Calculated properties

Ge (Fd-3m) with Ga on 0.781% of the Ge sites (3.4×10²⁰ cm⁻³), periodic array of neutral dopants, at the undoped r2SCAN lattice, no spin-orbit coupling, conduction band edge taken at L by LAK on r2SCAN geometries (remark: the same calculation in HSE06 missed its lab check) -> optical bandgap increase with EF lowered rigidly in the undoped host bands to give the same hole count 0.406 eV, m_opt (pristine host, rigid-band model, equal hole density) 0.279 m0, rigid-band unscreened plasma energy of the pristine host at equal hole density 1.30 eV
CH3CH(CH3)CH2CH(CH3)CH3(ads) → CH3CH(CH3)CH2C(CH3)CH3(ads) + H(ads) on the Ru(0001) surface by RPBE//rev-vdW-DF2 -> Ea,app (from the gas-phase reactant) 1.84 eV
amorphous InGaZnO4, O atom (of a hydroxyl; neighbours Zn at 1.96 Å (which has 4 O), Zn at 2.14 Å (5 O), Ga at 2.30 Å (6 O); H at 0.983 Å; 0.98 Å from the defect) at interstitial H (charge +1; as a hydroxyl; nearest metals Ga at 2.5 Å, Zn at 2.5 Å, Zn at 2.7 Å, Ga at 2.8 Å and Ga at 3.0 Å) by r2SCAN (remark: such values missed their lab check; a learned potential made the glass; includes a lasting rearrangement of the glass) -> ¹⁷O quadrupolar coupling constant C_Q -4.57 MHz, asymmetry ηQ of the quadrupole coupling tensor 0.71
gas-phase DEA channel Mo(O2CH)2 + e⁻ → Mo(O2CH)⁻ + O2CH by PBE0-D3(BJ)//ωB97X-D3(BJ) (remark: not checked against measurements; a ground state's spin is unsure) -> reaction threshold energy from thermochemistry at 0 K 4.24 eV
reaction Ta(NH2)(Cp)* → Ta(Cp)* + NH2* on N-terminated ε-TaN(10-11) by optB88-vdW//rev-vdW-DF2 (remark: the same calculation in rev-vdW-DF2 missed its lab check) -> ETS − EIS, with the adsorbed reactant as initial state 0.49 eV
ceria (CeO2) (Fm-3m), interstitial Cr by DD-RSH-CAM (remark: a lower state may be missing; less sure for a partly filled d or f shell; r2SCAN misplaces the host's 4f levels; a charge may not be stable; this method missed its lab check) -> (5+/4+) transition level above the valence band 0.22 eV, (5+/4+) transition level below the conduction band 4.91 eV
N on O's site in amorphous Ga-Zn oxide (Ga:Zn = 1:5), charge -1, as a nitride ion, with N bonded to Ga at 1.85 Å, Zn at 1.94 Å, Zn at 1.98 Å, Zn at 2.23 Å by r2SCAN (remark: a learned potential made the glass) -> highest harmonic wavenumber of the defect with the host atoms frozen 663 cm⁻¹, Bader partial charge on that nitrogen -1.55 e
XeF2 on the α-cristobalite SiO2(101) facet with 4.9 Si–CH3 moieties per nm², coverage 0.61 per nm², reacted: split into XeCH3F (with CH3 from the surface, unbound) and F (on Si), 1 Xe-F bond opened by RPBE-D3//r2SCAN+rVV10 (remark: not checked against measurements; other products may be lower) -> reactive adsorption energy E_ads vs. gas-phase adsorbate (more negative = stronger binding) -1.98 eV
wurtzite gallium nitride (P63mc), W_i defect, total spin moment of 0 μB in the +6 charge state and 1 μB in the +5 charge state, with a metastable structure in the +5 charge state by DD-r2SCAN (remark: the same atoms are lower as another defect; an unsure charge correction; such values missed their lab check) -> reorganisation energy λ for q = +6, starting at the q = +5 equilibrium geometry 0.83 eV, Huang-Rhys parameter for charge state +6, from the relaxed geometry of charge state +5 24, effective phonon energy at charge +6, +6/+5 configuration coordinate 30 meV, reorganisation energy λ for q = +5, starting at the q = +6 equilibrium geometry 0.72 eV, Huang-Rhys parameter for charge state +5, from the relaxed geometry of charge state +6 22, effective phonon energy at charge +5, +6/+5 configuration coordinate 28 meV
Si(100)-(2×1):H with one H per dimer atom, H2 adsorbed, 1.18 nm² supercell by transition-state theory on HSE06-D3(BJ)//r2SCAN+rVV10 (remark: not checked against measurements) -> base-10 logarithm of the rate constant for desorption of the intact molecule in s⁻¹ at 150 °C 12.5, base-10 logarithm of the rate constant for desorption of the intact molecule in s⁻¹ at 250 °C 12.5, base-10 logarithm of the rate constant for desorption of the intact molecule in s⁻¹ at 350 °C 12.4, base-10 logarithm of the rate constant for desorption of the intact molecule in s⁻¹ at 450 °C 12.4
SiBrN(CH3)2 adsorbed on Si-terminated NbSi2(10-12) by RPBE//rev-vdW-DF2 (remark: the same calculation in rev-vdW-DF2 missed its lab check) -> E_f vs. CH4(g), NH3(g), SiH4(g), HBr(g) and H2(g) 0.95 eV
TiN (titanium nitride) (Fm-3m), palladium diffusion via vacancies, substituting for N, as a complex with a vacant N site by RPBE on r2SCAN geometries (remark: not checked against measurements) -> vacancy–solute binding energy, positive for attraction 0.04 eV
reaction Ni(cyclo[CCHCHCHCH])(Cp)* → Ni(Cp)* + cyclo[CCHCHCHCH]* on Al/Ni-terminated NiAl(110) by rev-vdW-DF2 (remark: this method puts whole depositions too far uphill) -> reaction energy for separately adsorbed reactants and products -0.10 eV
rutile TiO2 with 2 Al_Ti and 1 V_O per 8-f.u. cell, lowest arrangement found, (110) film strained 50% of the way to the lattice of SnO2, space group P1, the ideal rutile cell's axes a ≤ b, single domain at 0 K and fixed strain by r2SCAN+rVV10 with PBEsol's Born charges and ε∞ (remark: this method missed its lab check; functionals disagree on whether it's polar; the cell is polar, so this may be a frozen ferroelectric's response; undoped rutile TiO2 comes out much too soft) -> smallest principal component of the static permittivity tensor 49.2, middle eigenvalue of ε_static 73.4, maximum principal static relative permittivity 130
Ga2InAu2 (P63/mmc) by r2SCAN + spin-orbit coupling + Boltzmann transport (remark: the same calculation in r2SCAN missed its lab check) -> electron-phonon resistivity at 373 K along [100] 13.0 micro-ohm cm, ρph along the c axis at 373 K 33.1 micro-ohm cm, phonon-limited electrical resistivity at 373 K, averaged over directions 16.3 micro-ohm cm
melt-quenched Al2O3 thin film on CsCl-type RuAl(110), 50×10¹⁴ atoms/cm² in the layer, 2-sample average, 101 Å² lateral cell by r2SCAN (remark: a learned potential made the layer) -> ⟨d(Al–Al)⟩ for adsorbate–substrate bonds 2.84 Å, average interfacial Al-O bond length (added atoms to substrate) 1.90 Å, average interfacial Ru-Al bond length (added atoms to substrate) 2.69 Å, average interfacial Ru-O bond length (added atoms to substrate) 2.28 Å
excess Ir atom dissolved in fluorosilicate glass (SiOF) at 7% F, averaged over cells with only the lowest-energy site of each counted by r2SCAN (remark: not checked against measurements; the glass is a bond-switching model; inside a band) -> (3+/2+) triple donor level above the valence band -1.02 eV
isolated Hf⁰–Hf⁰ atom pair, lowest electronic state found, relative to the separated-atom limit by scalar-relativistic ωB97M-V (remark: not checked against measurements) -> E_int at R = 0.9 Å 431.8 eV, E_int at R = 1 Å 256.4 eV
wurtzite AlN with Sr on 25% of the cation sites and Zr on 25% of the cation sites, stress-free, one quasi-random Al24Sr12Zr12N48 cell, single domain by LDA (remark: the same calculation in r2SCAN+rVV10 missed its lab check) -> piezoelectric strain constant d33 28.1 pm/V, piezoelectric strain constant d31 -10.1 pm/V, piezoelectric strain constant d15 -6.3 pm/V, effective piezoelectric coefficient d33,f of a clamped film along c 14.32 pm/V
equilibrium [NiF2(H2O)4](aq) + F⁻(aq) ⇌ [NiF3(H2O)3]⁻(aq) + H2O by r2SCAN-D4/SMD//B3LYP-D4 with no outer waters (remark: the same calculation in ωB97M-V/SMD missed its lab check; the method's mean absolute error on like measurements is 8.8 log units) -> base-10 logarithm of the binding constant K at 25 °C 8.9
monoclinic HfO2(-111) hydroxylated to 2.3 bridged and 2.3 terminal OH groups/nm², Hf atom (in C2H7HfNO; bonded to O and N, and to 3 O of the surface) of the adsorbed product of the step (O)2Hf(NMe2)2* + H2O → (O)2Hf(NMe2)(OH)* + HNMe2 (earlier: Hf(NMe2)4 binds at O-H and loses NMe2 as HNMe2, then the grafted group loses NMe2 as HNMe2 to another O-H), surface coverage 0.76 nm⁻² by HSE06 ΔSCF on r2SCAN+rVV10 geometries (remark: its lab check passed, but had no case like this; the product may have lower forms; less sure for a transition metal in a compound) -> Hf 4f7/2 binding energy shift relative to the substrate peak -0.37 eV
reaction CoCl2* + Si* → CoCl* + SiCl* on Si-terminated CoSi2(111) by optB88-vdW//rev-vdW-DF2 (remark: the same calculation in rev-vdW-DF2 missed its lab check) -> transition-state energy relative to the separately adsorbed reactants 0.41 eV
free-standing HfO2 slab (parent phase: polar orthorhombic Pca21, orientation: (001), cation layers: 6), polar axis along c, 1×2 supercell (52 Å²) with 2 OH⁻ adsorbed on the positive surface and 2 H⁺ on the negative surface, 2 In substituting for Hf and 1 oxygen vacancy, dopants in the outermost cation layer of the negative polar surface by r2SCAN on r2SCAN+rVV10 geometries (remark: the same calculation in r2SCAN+rVV10 missed its lab check) -> segregation energy from the film's middle (negative if favorable) -0.340 eV per In
amorphous In-Ga-Zn oxide (In:Ga:Zn = 5:1:6), Ga atom (bonded to 4 O at 1.82 to 1.88 Å), defect-free, quenched sample 4 by HSE06 on r2SCAN geometries (remark: such values missed their lab check; a learned potential made the glass) -> ⁷¹Ga NMR quadrupolar coupling parameter C_Q 26.3 MHz